DFT results

BPSG (Si28B6P4O75 model, Si:B:P = 14:3:2), reaction B-O + HF → B-F + H-O of one molecule with one B-O bond, at one 1.36 Å bond picked for a low transition state, with the attacked B bonded to 3 O, and the leaving O to 1 B and 1 Si at an angle of 139° to the bond / r2SCAN on r2SCAN+rVV10 geometries (remark: barely checked against measurements; the glass is a bond-switching model; probably about 0.2 eV too low, to judge by coupled cluster on molecules; the attacked bond doesn't fully break) / transition state energy E_TS (referenced to the free gas and pristine glass) 0.66 eV / activation energy E_a from the lowest-energy pre-reaction state at the bond 1.00 eV
bare W(110), reaction Mo(NtBu)2(NMe2)2 → Mo(NtBu)(NMe2)2* + NtBu* (Mo(NtBu)2(NMe2)2 = bis(tert-butylimido)bis(dimethylamido)molybdenum) at a full inhibitor layer of acetylacetone (enol) (bound by Hacac → C5H7O2* + ½ H2; 2.7 per nm²), less one molecule per cell,, 1.48 nm² cell / r2SCAN+rVV10 (remark: not checked against measurements; the inhibitors move aside, over an unknown barrier) / E_TS − E(separated reactants) 0.70 eV / activation energy E_a referenced to the adsorbed state 1.57 eV / ΔE_TS = E_TS(with inhibitor) − E_TS(without inhibitor), best site on each surface 5.88 eV / ΔE_rxn (separated reactants → adsorbed products) -0.26 eV
pristine (100) surface of TiN, reaction RuO4 → RuO3* + O* at a full inhibitor layer of butylphosphonic acid (bound by BuPO3H2 → PC4H10O3* + ½ H2; 5.6 per nm²), less one molecule per cell,, 1.78 nm² cell / rev-vdW-DF2//r2SCAN+rVV10 (remark: not checked against measurements; a surface atom is drawn up, over an unknown barrier; from a constrained structure, not a true saddle; its electronic state is in doubt) / E_TS − E(separated reactants) -2.00 eV / ΔE_TS = E_TS(with inhibitor) − E_TS(without inhibitor), best site on each surface 3.61 eV
amorphous Al2O3 with 7.2 OH per nm², reaction InCp → In* + C5H5* (InCp = (cyclopentadienyl)indium), 1.11 nm² cell / optB88-vdW//r2SCAN+rVV10 (remark: r2SCAN+rVV10 missed its lab check on barriers; a higher saddle may lie on the way; one patch of a glass that a learned potential made; other bonds change too; the slab has a lower form) / E_TS − E(separated reactants) -0.08 eV